Simulation summary

Calculations on CdPdF4 (#12) (temperature: 300) with Boltzmann equation in PET-MAD, on a structure that the potential relaxed and DFT didn't yield a relative coherence contribution to the lattice thermal conductivity at 300 K (BTE, machine-learned potential) of 13 %, a proportion of heat-carrying phonon scattering due to 4-phonon interactions at 300 K (Peierls-Boltzmann equation, machine-learning force field) of 12 % and a thermal-conductivity-weighted median phonon mean free path at 300 K from the BTE with a machine-learning interatomic potential of 7.0 nm. With Boltzmann equation in PET-OMat, on a structure that the potential relaxed and DFT didn't, we obtain for Rb2UO4 (#139) (temperature: 300) a relative coherence contribution to the lattice thermal conductivity at 300 K (BTE, machine-learned potential) of 7 %, a proportion of heat-carrying phonon scattering due to 4-phonon interactions at 300 K (Peierls-Boltzmann equation, machine-learning force field) of 18 % and a thermal-conductivity-weighted median phonon mean free path at 300 K from the BTE with a machine-learning interatomic potential of 6.1 nm. With Boltzmann equation in PET-OMat, on a structure that the potential relaxed and DFT didn't, we obtain for Nd4Hf3O12 (P-1) (temperature: 300) a relative coherence contribution to the lattice thermal conductivity at 300 K (BTE, machine-learned potential) of 11 %, a proportion of heat-carrying phonon scattering due to 4-phonon interactions at 300 K (Peierls-Boltzmann equation, machine-learning force field) of 6 % and a thermal-conductivity-weighted median phonon mean free path at 300 K from the BTE with a machine-learning interatomic potential of 37.0 nm. With Boltzmann equation in PET-MAD, on a structure that the potential relaxed and DFT didn't, we obtain for Tl2Pd3S4 (#70) (temperature: 300) a relative coherence contribution to the lattice thermal conductivity at 300 K (BTE, machine-learned potential) of 11 %, a proportion of heat-carrying phonon scattering due to 4-phonon interactions at 300 K (Peierls-Boltzmann equation, machine-learning force field) of 21 % and a thermal-conductivity-weighted median phonon mean free path at 300 K from the BTE with a machine-learning interatomic potential of 5.9 nm. Calculations on GeSi (#164) (temperature: 300) with Boltzmann equation in PET-MAD, on a structure that the potential relaxed and DFT didn't yield a relative coherence contribution to the lattice thermal conductivity at 300 K (BTE, machine-learned potential) of 1 %, a proportion of heat-carrying phonon scattering due to 4-phonon interactions at 300 K (Peierls-Boltzmann equation, machine-learning force field) of 7 % and a thermal-conductivity-weighted median phonon mean free path at 300 K from the BTE with a machine-learning interatomic potential of 118.8 nm. With Boltzmann equation in PET-MAD, on a structure that the potential relaxed and DFT didn't, we obtain for MgBeF4 (#88) (temperature: 300) a relative coherence contribution to the lattice thermal conductivity at 300 K (BTE, machine-learned potential) of 22 %, a proportion of heat-carrying phonon scattering due to 4-phonon interactions at 300 K (Peierls-Boltzmann equation, machine-learning force field) of 14 % and a thermal-conductivity-weighted median phonon mean free path at 300 K from the BTE with a machine-learning interatomic potential of 2.2 nm. Calculations on Li2GeS3 (#44) (temperature: 300) with Boltzmann equation in PET-MAD, on a structure that the potential relaxed and DFT didn't yield a relative coherence contribution to the lattice thermal conductivity at 300 K (BTE, machine-learned potential) of 1 %, a proportion of heat-carrying phonon scattering due to 4-phonon interactions at 300 K (Peierls-Boltzmann equation, machine-learning force field) of 15 % and a thermal-conductivity-weighted median phonon mean free path at 300 K from the BTE with a machine-learning interatomic potential of 56.5 nm. With Boltzmann equation in PET-MAD, on a structure that the potential relaxed and DFT didn't, we obtain for Ba2HgP2 (#72) (temperature: 300) a relative coherence contribution to the lattice thermal conductivity at 300 K (BTE, machine-learned potential) of 19 %, a proportion of heat-carrying phonon scattering due to 4-phonon interactions at 300 K (Peierls-Boltzmann equation, machine-learning force field) of 11 % and a thermal-conductivity-weighted median phonon mean free path at 300 K from the BTE with a machine-learning interatomic potential of 9.2 nm. Calculations on Cs3AuSn4 (Pmmn) (temperature: 300) with Boltzmann equation in PET-MAD, on a structure that the potential relaxed and DFT didn't yield a relative coherence contribution to the lattice thermal conductivity at 300 K (BTE, machine-learned potential) of 16 %, a proportion of heat-carrying phonon scattering due to 4-phonon interactions at 300 K (Peierls-Boltzmann equation, machine-learning force field) of 16 % and a thermal-conductivity-weighted median phonon mean free path at 300 K from the BTE with a machine-learning interatomic potential of 11.8 nm. Calculations on NaAlSiP2 (P3m1) (temperature: 300) with Boltzmann equation in PET-MAD, on a structure that the potential relaxed and DFT didn't yield a relative coherence contribution to the lattice thermal conductivity at 300 K (BTE, machine-learned potential) of 1 %, a proportion of heat-carrying phonon scattering due to 4-phonon interactions at 300 K (Peierls-Boltzmann equation, machine-learning force field) of 14 % and a thermal-conductivity-weighted median phonon mean free path at 300 K from the BTE with a machine-learning interatomic potential of 15.3 nm. With Boltzmann equation in PET-OMAD, on a structure that the potential relaxed and DFT didn't, we obtain for AgTaO3 (#167) (temperature: 300) a relative coherence contribution to the lattice thermal conductivity at 300 K (BTE, machine-learned potential) of 15 %, a proportion of heat-carrying phonon scattering due to 4-phonon interactions at 300 K (Peierls-Boltzmann equation, machine-learning force field) of 18 % and a thermal-conductivity-weighted median phonon mean free path at 300 K from the BTE with a machine-learning interatomic potential of 5.2 nm. With Boltzmann equation in PET-MAD, on a structure that the potential relaxed and DFT didn't, we obtain for CaI2 (#15) (temperature: 300) a relative coherence contribution to the lattice thermal conductivity at 300 K (BTE, machine-learned potential) of 14 %, a proportion of heat-carrying phonon scattering due to 4-phonon interactions at 300 K (Peierls-Boltzmann equation, machine-learning force field) of 19 % and a thermal-conductivity-weighted median phonon mean free path at 300 K from the BTE with a machine-learning interatomic potential of 14.5 nm.